Computed values

| Crystal | Symmetry | Theory | Bulk modulus [GPa] |
|---|---|---|---|
| MoWO5 | Amm2 | SevenNet-l3i5 (machine-learned potential) | 173 |
| Co6 Ru1 W1 | P-6m2 | MACE-MPA-0 (machine-learned potential) | 242 |
| Ga4 N1 P3 | R3m | DFT-PBE | 85 |
| Zn3HgSTe3 | Pmm2 | PET-OMat-S (machine-learned potential) | 44 |